DFT results

Q: What does r2SCAN+rVV10 give for the ligand transfer F* + BBr3 → Br* + BFBr2, which hands Br to a top Al atom (originally bonded to 6 F) on (01-12) surface of α-AlF3 at its hexacoordinate site (1.92 nm² surface cell)?
A: The Br-Al distance at the transition state (a bond that the reaction forms) is 3.45 Å, the B-F distance at the transition state (a bond that the reaction forms) is 1.32 Å, the B-Br distance at the transition state (a bond that the reaction breaks) is 3.43 Å, the F-Al distance at the transition state (a bond that the reaction breaks) is 2.69 Å and the lower bound on the transition state's imaginary frequency is 24 cm-1.